DFT results

Compound	Case	Functional	Remark	Result
In-Ga-Zn oxide (amorphous, 2:1:1 metal atomic ratio)	O atom (bonded to 3 In and 1 Ga; 2.70 Å from the defect) at an O vacancy (charge +2; the missing O was bonded to 1 In and 2 Ga; nearest metals Ga at 1.7 Å, Ga at 2.2 Å, In at 2.3 Å, Zn at 3.1 Å and In at 3.3 Å)	r²SCAN	not checked against measurements; a learned potential made the glass; includes a lasting rearrangement of the glass; without the cell's charged background, about 0.2 eV higher per unit of positive charge; with the core hole its sign may differ	initial-state O 1s binding energy relative to the average for oxygen in the defect-free film 0.01 eV; change in the atom's initial-state O 1s binding energy on introducing the defect 0.20 eV
amorphous-phase InGaZnO₄	O atom (bonded to 1 In, 1 Ga and 2 Zn; 2.92 Å from the defect) at an O vacancy holding one H (charge -1; as H on metal; the missing O was bonded to 1 In, 2 Ga and 1 Zn; nearest metals Ga at 1.5 Å, Zn at 1.7 Å, In at 2.4 Å, Ga at 2.5 Å and Ga at 2.9 Å)	r²SCAN	not checked against measurements; a learned potential made the glass; it may ionize in a larger cell; metals trap two of the electrons, and in HSE06 such forms are almost never as stable as charge +1; without the cell's charged background, about 0.2 eV higher per unit of positive charge; with the core hole its sign may differ	initial-state O 1s binding energy relative to the average for oxygen in the defect-free film 0.58 eV; change in the atom's initial-state O 1s binding energy on introducing the defect -0.01 eV
In-Ga-Zn oxide (amorphous, 1:2:1 metal atomic ratio)	O atom (bonded to 2 In, 1 Ga and 1 Zn; to 2 In and 1 Ga without the defect; 3.69 Å from the defect) at an O vacancy holding one H (charge +1; as H on metal; the missing O was bonded to 2 Ga and 1 Zn; nearest metals Ga at 1.7 Å, Zn at 2.2 Å, Ga at 2.9 Å, Ga at 3.0 Å and Zn at 3.3 Å)	r²SCAN	not checked against measurements; a learned potential made the glass; includes a lasting rearrangement of the glass; without the cell's charged background, about 0.2 eV higher per unit of positive charge; with the core hole its sign may differ	initial-state O 1s binding energy relative to the average for oxygen in the defect-free film 0.24 eV; change in the atom's initial-state O 1s binding energy on introducing the defect 0.62 eV
a-GaZnO (Ga:Zn = 5:1)	O atom (bonded to 3 Ga; 3.53 Å from the defect) (the higher in shift of 2 such) at interstitial H (charge -1; as a hydroxyl; nearest metals Ga at 2.4 Å, Ga at 2.6 Å, Ga at 2.7 Å, Zn at 3.0 Å and Ga at 3.2 Å)	r²SCAN	not checked against measurements; a learned potential made the glass; metals trap two of the electrons; without the cell's charged background, about 0.2 eV higher per unit of positive charge; with the core hole its sign may differ	initial-state O 1s binding energy relative to the average for oxygen in the defect-free film -0.23 eV; change in the atom's initial-state O 1s binding energy on introducing the defect -0.13 eV
a-InZnO (In:Zn = 1:2)	O atom (neighbours Zn at 1.94 Å (which has 4 O), In at 2.10 Å (5 O), Zn at 2.15 Å (4 O), Zn at 2.18 Å (5 O), Zn at 2.26 Å (5 O)), defect-free, quenched sample 5	r²SCAN	not checked against measurements; a learned potential made the glass	initial-state O 1s binding energy relative to the average for oxygen in the defect-free film 0.11 eV
a-InGaO (In:Ga = 1:2)	O atom (bonded to 1 In and 2 Ga; 3.91 Å from the defect) at an O vacancy (charge +2; the missing O was bonded to 3 Ga; nearest metals Ga at 2.0 Å, Ga at 2.1 Å, Ga at 2.2 Å, In at 3.2 Å and Ga at 3.7 Å)	r²SCAN	not checked against measurements; a learned potential made the glass; includes a lasting rearrangement of the glass; without the cell's charged background, about 0.2 eV higher per unit of positive charge; with the core hole its sign may differ	initial-state O 1s binding energy relative to the average for oxygen in the defect-free film -0.12 eV; change in the atom's initial-state O 1s binding energy on introducing the defect -0.07 eV
In-Ga-Zn oxide (amorphous, 2:1:2 metal atomic ratio)	O atom (bonded to 2 In and 1 Ga; 3.61 Å from the defect) at an O vacancy with one H 2.2 Å away (charge -1; as H on metal; the missing O was bonded to 2 In and 1 Zn; the metals nearest to the vacant site are Zn at 1.7 Å, In at 2.0 Å, In at 2.4 Å, Zn at 2.9 Å and Ga at 3.5 Å)	r²SCAN	not checked against measurements; a learned potential made the glass; metals trap two of the electrons, and in HSE06 such forms are almost never as stable as charge +1; without the cell's charged background, about 0.2 eV higher per unit of positive charge; with the core hole its sign may differ	initial-state O 1s binding energy relative to the average for oxygen in the defect-free film 0.05 eV; change in the atom's initial-state O 1s binding energy on introducing the defect 0.22 eV
In-Ga-Zn oxide (amorphous, 1:1:2 metal atomic ratio)	O atom (bonded to 4 In; 3.23 Å from the defect) at an O vacancy holding two H (charge +2; as one H on metal and a hydroxyl; the missing O was bonded to 1 Ga and 2 Zn; nearest metals Ga at 1.9 Å, Zn at 2.0 Å, Zn at 2.5 Å, Ga at 3.3 Å and Zn at 3.4 Å)	r²SCAN	not checked against measurements; a learned potential made the glass; without the cell's charged background, about 0.2 eV higher per unit of positive charge; with the core hole its sign may differ	initial-state O 1s binding energy relative to the average for oxygen in the defect-free film -0.35 eV; change in the atom's initial-state O 1s binding energy on introducing the defect 0.15 eV
amorphous-phase Ga₂O₃	O atom (bonded to 4 Ga; 3.53 Å from the defect) at an O vacancy holding one H (charge +1; as H on metal; the missing O was bonded to 3 Ga; nearest metals Ga at 1.9 Å, Ga at 2.1 Å, Ga at 2.1 Å, Ga at 3.0 Å and Ga at 3.2 Å)	r²SCAN	not checked against measurements; a learned potential made the glass; without the cell's charged background, about 0.2 eV higher per unit of positive charge; with the core hole its sign may differ	initial-state O 1s binding energy relative to the average for oxygen in the defect-free film 0.29 eV; change in the atom's initial-state O 1s binding energy on introducing the defect 0.07 eV
In-Ga-Zn oxide (amorphous, 3:2:1 metal atomic ratio)	O atom (bonded to 1 In and 2 Ga; to 2 In and 2 Ga without the defect; 2.29 Å from the defect) at an O vacancy holding two H (charge 0; as two H on metals; the missing O was bonded to 2 In and 2 Ga; nearest metals Ga at 1.6 Å, Ga at 1.9 Å, In at 2.9 Å, In at 3.4 Å and In at 3.5 Å)	r²SCAN	not checked against measurements; a learned potential made the glass; includes a lasting rearrangement of the glass; with the core hole its sign may differ	initial-state O 1s binding energy relative to the average for oxygen in the defect-free film 0.59 eV; change in the atom's initial-state O 1s binding energy on introducing the defect 0.23 eV
a-InGaO (In:Ga = 1:5)	O atom (bonded to 3 Ga; 2.61 Å from the defect) at an O vacancy with one H 2.8 Å away (charge -1; as H on metal; the missing O was bonded to 3 Ga; the metals nearest to the vacant site are Ga at 1.5 Å, Ga at 1.7 Å, Ga at 2.2 Å, Ga at 3.2 Å and Ga at 3.3 Å)	r²SCAN	not checked against measurements; a learned potential made the glass; metals trap two of the electrons, and in HSE06 such forms are almost never as stable as charge +1; without the cell's charged background, about 0.2 eV higher per unit of positive charge; with the core hole its sign may differ	initial-state O 1s binding energy relative to the average for oxygen in the defect-free film 0.44 eV; change in the atom's initial-state O 1s binding energy on introducing the defect 0.63 eV
a-InGaO (In:Ga = 1:1)	O atom (bonded to 1 In and 2 Ga; 2.69 Å from the defect) at an O vacancy holding one H (charge -1; as H on metal; the missing O was bonded to 1 In and 2 Ga; nearest metals Ga at 1.7 Å, In at 2.0 Å, Ga at 3.0 Å, Ga at 3.5 Å and Ga at 3.5 Å)	r²SCAN	not checked against measurements; a learned potential made the glass; it may ionize in a larger cell; metals trap two of the electrons, and in HSE06 such forms are almost never as stable as charge +1; includes a lasting rearrangement of the glass; without the cell's charged background, about 0.2 eV higher per unit of positive charge; with the core hole its sign may differ	initial-state O 1s binding energy relative to the average for oxygen in the defect-free film 0.62 eV; change in the atom's initial-state O 1s binding energy on introducing the defect 0.48 eV
amorphous In-Ga oxide (In:Ga = 2:1)	O atom (of a hydroxyl; neighbours In at 2.21 Å (which has 6 O), In at 2.27 Å (5 O), In at 2.33 Å (5 O); H at 0.973 Å; 0.97 Å from the defect) at interstitial H (charge -1; as a hydroxyl; nearest metals In at 2.6 Å, In at 2.6 Å, In at 2.8 Å, In at 2.9 Å and In at 3.3 Å)	r²SCAN	not checked against measurements; a learned potential made the glass; metals trap two of the electrons, and in HSE06 such forms are almost never as stable as charge +1; without the cell's charged background, about 0.2 eV higher per unit of positive charge; with the core hole its sign may differ	initial-state O 1s binding energy relative to the average for oxygen in the defect-free film 0.71 eV; change in the atom's initial-state O 1s binding energy on introducing the defect 1.55 eV
In-Ga-Zn oxide (amorphous, 2:3:1 metal atomic ratio)	O atom (bonded to 1 In, 1 Ga and 1 Zn; 2.59 Å from the defect) at interstitial H (charge -1; as H on metal; nearest metals Ga at 1.6 Å, In at 2.0 Å, Zn at 3.0 Å, Ga at 3.1 Å and In at 3.5 Å)	r²SCAN	not checked against measurements; a learned potential made the glass; usually not the lowest form at this charge; includes a lasting rearrangement of the glass; without the cell's charged background, about 0.2 eV higher per unit of positive charge; with the core hole its sign may differ	initial-state O 1s binding energy relative to the average for oxygen in the defect-free film -0.82 eV; change in the atom's initial-state O 1s binding energy on introducing the defect -0.40 eV
amorphous In-Ga-Zn oxide (In:Ga:Zn = 1:4:1)	O atom (bonded to 2 In and 2 Ga; 3.54 Å from the defect) at an O vacancy (charge +2; the missing O was bonded to 3 Ga; nearest metals Ga at 2.4 Å, Ga at 2.8 Å, Ga at 2.9 Å, Ga at 3.2 Å and Ga at 3.3 Å)	r²SCAN	not checked against measurements; a learned potential made the glass; includes a lasting rearrangement of the glass; without the cell's charged background, about 0.2 eV higher per unit of positive charge; with the core hole its sign may differ	initial-state O 1s binding energy relative to the average for oxygen in the defect-free film -0.03 eV; change in the atom's initial-state O 1s binding energy on introducing the defect -0.41 eV
amorphous In-Ga-Zn oxide (In:Ga:Zn = 4:1:1)	O atom (bonded to 3 In; to 4 In without the defect; 3.08 Å from the defect) at an O vacancy holding one H (charge -1; as H on metal; the missing O was bonded to 2 In, 1 Ga and 1 Zn; nearest metals In at 1.7 Å, Ga at 1.8 Å, Zn at 2.3 Å, In at 2.5 Å and Zn at 3.8 Å)	r²SCAN	not checked against measurements; a learned potential made the glass; metals trap two of the electrons, and in HSE06 such forms are almost never as stable as charge +1; without the cell's charged background, about 0.2 eV higher per unit of positive charge; with the core hole its sign may differ	initial-state O 1s binding energy relative to the average for oxygen in the defect-free film 0.32 eV; change in the atom's initial-state O 1s binding energy on introducing the defect -0.06 eV